Calculations on a surface Hf atom (bonded to 6 O, and to O of the adsorbate; 1.1 Å below the adsorbate-free surface's top heavy atom) beside intact adsorbed HCOOH on hydroxylated monoclinic HfO$_{2}$(001) surface (7.6 bridging OH/nm²) (surface coverage 0.95 nm⁻²) with PBEsol ΔSCF on r2SCAN+rVV10 geometries (remark: its lab check passed, but had no case like this; its calibration, in a metal, may not carry over; at best metastable, as a reacted form is lower; less sure for a transition metal in a compound) yield a core-level Hf 4f7/2 binding energy (from the vacuum level of the adsorbate-free surface, calibrated to one measured line) of 21.11 eV.